AlB3N4 (Imm2, no. 44), at a pressure of 1.5 GPa; r2SCAN+D3(BJ); lattice constant a 2.626 Å; lattice constant b 12.87 Å; lattice constant c 4.683 Å; density 2.424 g/cm³; mean distance to the nearest neighbour 1.492 Å; shortest distance from N to its first shell of neighbours 1.360 Å
YTaO4 (I-4m2), +2.4% biaxial strain in the (001) plane; r2SCAN meta-GGA; lattice constant a 4.090 Å; lattice constant c 10.79 Å; density 6.141 g/cm³; mean distance to the nearest neighbour 2.026 Å; shortest distance from Y to its first shell of neighbours 2.176 Å; longest distance from Y to its first shell of neighbours 2.176 Å; vs experiment: unstrained YTaO4 (phase not stated): density = 7.5 g/cm³ (Nb-activated phosphor)
Ru5CuAl6 (Cmmm), -2.4% uniaxial strain along [001]; DFT (PBEsol); lattice constant a 6.001 Å; lattice constant b 17.81 Å; lattice constant c 2.930 Å; density 7.749 g/cm³; mean distance to the nearest neighbour 2.545 Å; shortest distance from Al to its first shell of neighbours 2.532 Å
SnGeSi2O8 (Immm, no. 71), uniaxial strain ∥ [100]: -2%; r2SCAN meta-GGA; lattice constant a 5.622 Å; lattice constant b 6.187 Å; lattice constant c 6.325 Å; density 5.669 g/cm³; mean distance to the nearest neighbour 1.818 Å; shortest distance from Ge to its first shell of neighbours 1.851 Å
Li2BiNbSe6 (P4/m, no. 83), at a pressure of 2 GPa; DFT (PBEsol); lattice constant a 6.861 Å; lattice constant c 5.206 Å; density 5.350 g/cm³; mean distance to the nearest neighbour 2.623 Å; shortest distance from Nb to its first shell of neighbours 2.522 Å; longest distance from Nb to its first shell of neighbours 2.603 Å
Ag2CuSn (Pmn2_1, no. 31), (001) plane strained biaxially by -3.6%; DFT (PBEsol); lattice constant a 4.456 Å; lattice constant b 4.806 Å; lattice constant c 6.177 Å; density 9.991 g/cm³; mean distance to the nearest neighbour 2.771 Å; shortest distance from Cu to its first shell of neighbours 2.767 Å
Ta6NiZn (Pm-3, no. 200); DFT (PBEsol); lattice constant a 5.079 Å; density 15.33 g/cm³; mean distance to the nearest neighbour 2.594 Å
NbWMo (P3m1); r2SCAN meta-GGA; lattice constant a 4.526 Å; lattice constant c 2.776 Å; density 12.56 g/cm³; mean distance to the nearest neighbour 2.764 Å; shortest distance from Mo to its first shell of neighbours 2.762 Å; longest distance from Mo to its first shell of neighbours 2.776 Å
SnMoS4 (Imma, no. 74), at a pressure of 0.5 GPa; DFT (PBEsol); lattice constant a 6.534 Å; lattice constant b 7.491 Å; lattice constant c 10.55 Å; density 4.412 g/cm³; mean distance to the nearest neighbour 2.425 Å; shortest distance from Mo to its first shell of neighbours 2.375 Å
Cd3Zn3S5Se (Cm); DFT (PBEsol); lattice constant a 19.69 Å; lattice constant b 3.969 Å; lattice constant c 6.909 Å; density 4.787 g/cm³; mean distance to the nearest neighbour 2.380 Å; β of the conventional cell 96.79 °
WMoGeSi3 (P4mm, no. 99); DFT-LDA; lattice constant a 3.206 Å; lattice constant c 7.873 Å; density 8.963 g/cm³; mean distance to the nearest neighbour 2.584 Å
GaAlAsSb (R3m, no. 160), (0001) plane strained biaxially by +1.6%; DFT (PBE); lattice constant a 4.314 Å; lattice constant c 20.61 Å; density 4.399 g/cm³; mean distance to the nearest neighbour 2.559 Å; shortest distance from Sb to its first shell of neighbours 2.662 Å; longest distance from Sb to its first shell of neighbours 2.690 Å